Task: estimate the PBEsol result for NiAs-type NiS ((0001) in-plane biaxial strain of -2.4%).
Answer: out-of-plane strain ε⊥ for the (0001) orientation 2.627 %

Q: What does PBE give for rhombohedral Fe2CoMn (space group R3m, #160) ((0001) in-plane biaxial strain of -0.5%) (remark: doubtful)?
A: The out-of-plane strain ε⊥ for the (0001) orientation is 0.105 %.

Q: What does PBE+D3(BJ) give for TaWS2Se2 (space group P3m1) (+3% biaxial strain in the (0001) plane)?
A: The out-of-plane strain ε⊥ for the (0001) orientation is -0.827 %.

Q: What does PBE give for 4H-ZnS ((0001) in-plane biaxial strain of +3.6%)?
A: The out-of-plane strain ε⊥ for the (0001) orientation is -2.024 %.

Task: estimate the PBE result for trigonal YbMg2Bi2 (space group P-3m1, #164) ((0001) in-plane biaxial strain of +2.4%).
Answer: out-of-plane strain ε⊥ for the (0001) orientation -1.396 %

Task: estimate the r²SCAN+D3(BJ) result for hexagonal Mo3ReS8 (space group P-6m2, #187) ((0001) in-plane biaxial strain of -2.4%).
Answer: out-of-plane strain ε⊥ for the (0001) orientation 1.395 %

Q: What does PBE+D3(BJ) give for Se (space group P3121) (-3% biaxial strain in the (0001) plane)?
A: The out-of-plane strain ε⊥ for the (0001) orientation is 1.748 %.

Task: estimate the PBEsol result for hexagonal MoWN2 (space group P-6m2, #187) ((0001) in-plane biaxial strain of +2%).
Answer: out-of-plane strain ε⊥ for the (0001) orientation -1.300 %

Q: What does PBEsol give for rhombohedral NaAgClBr (space group R3m, #160) ((0001) in-plane biaxial strain of -1.5%)?
A: The out-of-plane strain ε⊥ for the (0001) orientation is 1.963 %.

Task: estimate the r2SCAN result for Zr2CN (space group R-3m) (+3% biaxial strain in the (0001) plane).
Answer: out-of-plane strain ε⊥ for the (0001) orientation -1.708 %

Task: estimate the PBEsol result for hcp Y (space group P63/mmc, #194) ((0001) in-plane biaxial strain of +1.2%).
Answer: out-of-plane strain ε⊥ for the (0001) orientation -0.688 %

Q: What does PBE+D3(BJ) give for rhombohedral Zr5AsPTe4 (space group R3m, #160) ((0001) in-plane biaxial strain of +2%)?
A: The out-of-plane strain ε⊥ for the (0001) orientation is -1.722 %.

Q: What does PBE give for rhombohedral GaAlAsSb (space group R3m, #160) ((0001) in-plane biaxial strain of +1%)?
A: The out-of-plane strain ε⊥ for the (0001) orientation is -0.476 %.

Q: What does PBE+D3(BJ) give for hexagonal ZrWS4 (space group P-6m2, #187) ((0001) in-plane biaxial strain of -2%)?
A: The out-of-plane strain ε⊥ for the (0001) orientation is 0.603 %.

Q: What does rev-vdW-DF2 give for trigonal Ge2SbAsTe5 (space group P3m1, #156) ((0001) in-plane biaxial strain of +0.5%)?
A: The out-of-plane strain ε⊥ for the (0001) orientation is -0.480 %.

Task: estimate the r²SCAN+rVV10 result for graphite (C) (space group P63/mmc, #194) ((0001) in-plane biaxial strain of +1%).
Answer: out-of-plane strain ε⊥ for the (0001) orientation 0.224 %

Task: estimate the PBEsol result for In2SbBi (space group R3m) (+0.8% biaxial strain in the (0001) plane).
Answer: out-of-plane strain ε⊥ for the (0001) orientation -0.570 %

Task: estimate the PBE result for Li2NiMn3O8 (space group R-3m) (+0.5% biaxial strain in the (0001) plane) (remark: not the ground state).
Answer: out-of-plane strain ε⊥ for the (0001) orientation -0.347 %

Q: What does PBE+D3(BJ) give for rhombohedral In2S3 (space group R-3m, #166) ((0001) in-plane biaxial strain of -1.5%)?
A: The out-of-plane strain ε⊥ for the (0001) orientation is 1.337 %.

Q: What does PBE give for trigonal PdCr2RuP4 (space group P-3m1, #164) ((0001) in-plane biaxial strain of -1.2%)?
A: The out-of-plane strain ε⊥ for the (0001) orientation is 1.644 %.

Q: What does PBEsol give for hexagonal Ni7Al2Ge2 (space group P-6m2, #187) ((0001) in-plane biaxial strain of -2.25%)?
A: The out-of-plane strain ε⊥ for the (0001) orientation is 1.210 %.

Q: What does PBE+D3(BJ) give for HfSnSe4 (space group P-3m1) (-1.6% biaxial strain in the (0001) plane)?
A: The out-of-plane strain ε⊥ for the (0001) orientation is 0.896 %.

Q: What does PBE+D3(BJ) give for trigonal HfPd2Te4Se2 (space group P3m1, #156) ((0001) in-plane biaxial strain of -1.6%)?
A: The out-of-plane strain ε⊥ for the (0001) orientation is 1.580 %.

Task: estimate the PBE+D3(BJ) result for trigonal MoSeTe (space group P-3m1, #164) ((0001) in-plane biaxial strain of +3%).
Answer: out-of-plane strain ε⊥ for the (0001) orientation -1.264 %

Q: What does PBEsol give for trigonal Cd4Hg2SeTe5 (space group P3m1, #156) ((0001) in-plane biaxial strain of +2.4%)?
A: The out-of-plane strain ε⊥ for the (0001) orientation is -2.074 %.

Q: What does PBE give for TaVN2 (space group P-6) (-2% biaxial strain in the (0001) plane)?
A: The out-of-plane strain ε⊥ for the (0001) orientation is 0.990 %.

Task: estimate the PBE+D3(BJ) result for WMoS4 (space group P-6m2) (+1.5% biaxial strain in the (0001) plane).
Answer: out-of-plane strain ε⊥ for the (0001) orientation -0.488 %

Q: What does PBE give for LaLuY2O6 (space group P3m1) (-0.75% biaxial strain in the (0001) plane)?
A: The out-of-plane strain ε⊥ for the (0001) orientation is 0.856 %.

Task: estimate the PBE result for rhombohedral Ni3SnPbS2 (space group R-3m, #166) ((0001) in-plane biaxial strain of +3%).
Answer: out-of-plane strain ε⊥ for the (0001) orientation -3.081 %

Q: What does PBE+D3(BJ) give for WMoS2Se2 (space group P-6m2) (-1.5% biaxial strain in the (0001) plane)?
A: The out-of-plane strain ε⊥ for the (0001) orientation is 0.546 %.

Task: estimate the PBE+D3(BJ) result for WS2 (space group P63/mmc) (+2% biaxial strain in the (0001) plane).
Answer: out-of-plane strain ε⊥ for the (0001) orientation -0.630 %

Q: What does PBEsol give for 2H-AlP ((0001) in-plane biaxial strain of -1%)?
A: The out-of-plane strain ε⊥ for the (0001) orientation is 0.541 %.